ordered WSe₁.₅Te₀.₅ (C2/m), atomically thin sheet, 2-layer stack | rev-vdW-DF2 | electron affinity: 3.67 eV
HfPtSSe₃ (Cm), atomically thin sheet, 4-layer stack | DFT-LDA (remark: doubtful) | E_vac − E_VBM: 5.37 eV